compound, system, method, remark, O 1s XPS binding energy referred to the vacuum level of the surface before adsorption and calibrated to a single measured peak [eV], O 1s binding energy shift relative to the substrate peak [eV]
α-cristobalite SiO₂(101) slab with single (Q3) silanols at a coverage of 4.9 nm⁻², "surface O atom (bonded to Si, and to Al of the adsorbate; accepting an H bond from O; 0.2 Å below the adsorbate-free surface's top heavy atom) beside the adsorbed product of the step O-AlMe2* + O3 → O-AlMe(CH2-OOOH)* (earlier: AlMe3 monomer binds at O-H and loses Me as CH4), coverage 0.61 per nm²", HSE06 ΔSCF on r2SCAN+rVV10 geometries, "its lab check passed, but had no case like this; the product may have lower forms", 537.00, -0.95